Task: estimate the r2SCAN result for Pd2RbP2 (I4/mmm, no. 139).
Answer: V/N 22.8 Å³/atom

Q: What does PBE give for the (101) surface of Na2Au (I4/mcm)?
A: The work function Φ is 2.86 eV.

Q: What does r2SCAN+rVV10 give for Cs2NaBiCl6 (P-3m1)?
A: The crystallographic density Dx is 3.79 g/cm3, the formation energy with respect to competing phases is 28 meV/atom and the E_coh per atom is 3.22 eV per atom.

Task: estimate the r2SCAN+D4 result for Bi3O3SBr (Pmn21).
Answer: crystallographic density Dx 8.56 g/cm3 and formation energy with respect to competing phases 2 meV/atom

Q: What does VASP (PBEsol with hybrid band edges) give for Ge, doped with 10^19.4 cm⁻³ Ga, grown at 900 °C (remark: in holes, at the solubility limit)?
A: The common logarithm of the doping limit per cubic centimetre is 20.67.

Q: What does r2SCAN ΔSCF with a full core hole give for the HO-Si(O)(O)-Si-SH dimer structure?
A: The O 1s CLS is 0.46 eV, the Si 2p CLS (left atom) is 2.54 eV and the Si 2p chemical shift for the right-hand atom is 0.75 eV.

Task: estimate the r2SCAN result for Ir2Zr (I41/amd, no. 141).
Answer: E_form -0.86 eV per atom

Q: What does r2SCAN+rVV10 give for ThAuN (001) (P4/nmm, no. 129)?
A: The surface energy σ is 0.88 J m⁻².